First-principles data

## Sn8MgCs6 (Pa-3, #205)
DFT-r2SCAN results
theoretical density: 3.75 g/cm³
energy above the lowest-energy combination of other phases: -1 meV atom⁻¹
E_coh: 2.48 eV per atom

## Cr3SiP2 (Pnma, #62)
DFT-r2SCAN results
theoretical density: 4.88 g/cm³
energy above the lowest-energy combination of other phases: 85 meV atom⁻¹
E_coh: 4.03 eV per atom
N(E_F): 0.25 per eV per atom

## SnSrGeO5 (Pbam, #55)
DFT-r2SCAN results
theoretical density: 5.83 g/cm³
E_coh: 5.13 eV per atom

## Zn2KPo2 (P1, #1)
DFT-r2SCAN results
theoretical density: 6.08 g/cm³
energy above the lowest-energy combination of other phases: 54 meV atom⁻¹
E_coh: 2.14 eV per atom
N(E_F): 0.03 per eV per atom

## Co7K5O12 (P1, #1)
r2SCAN+U results
theoretical density: 3.78 g/cm³

## CdIrTh2 (Fm-3m, #225)
DFT-r2SCAN results
theoretical density: 12.73 g/cm³
energy above the lowest-energy combination of other phases: 328 meV atom⁻¹
E_coh: 5.33 eV per atom
N(E_F): 1.02 per eV per atom

## Ga2InGe3 (R3m, #160)
DFT-r2SCAN results
theoretical density: 5.70 g/cm³
energy above the lowest-energy combination of other phases: 34 meV atom⁻¹
E_coh: 3.25 eV per atom
N(E_F): 0.17 per eV per atom

## Cr4VSb5 (P6_3/mmc, #194)
DFT-r2SCAN results
theoretical density: 6.89 g/cm³
energy above the lowest-energy combination of other phases: -5 meV atom⁻¹
E_coh: 3.31 eV per atom
N(E_F): 0.28 per eV per atom

## RuTaO5 (Cc)
r2SCAN+rVV10 results
theoretical density: 7.66 g/cm³
energy above the lowest-energy combination of other phases: 37 meV atom⁻¹
E_coh: 6.25 eV per atom

## VBN2 (P6_3mc, #186)
DFT-r2SCAN results
theoretical density: 5.05 g/cm³
energy above the lowest-energy combination of other phases: 423 meV atom⁻¹
E_coh: 6.05 eV per atom

## Bi2SnBe (P-3m1, #164)
r2SCAN+rVV10 results
theoretical density: 7.81 g/cm³
energy above the lowest-energy combination of other phases: 146 meV atom⁻¹
E_coh: 2.97 eV per atom
N(E_F): 0.23 per eV per atom

## NiCoLa11Sb10Te (P1, #1)
DFT-r2SCAN results
theoretical density: 6.34 g/cm³
E_coh: 4.74 eV per atom
N(E_F): 0.26 per eV per atom